| Compound | System | Theory | Remark | Polarisation switching barrier [meV per formula unit] |
|---|---|---|---|---|
| beryllium-doped ZrO2 in the polar Pca2_1 phase, Be on 3.12% of cation sites with compensating V_O on 1.56% of O sites | (111) thin film, in-plane biaxial strain -2%, one Zr31BeO63 quasirandom supercell, homogeneous ferroelectric switching along the Pbcm path in which O²⁻ penetrates the cation planes | HSE06 on r2SCAN+rVV10 geometries | not checked against measurements | 147.5 |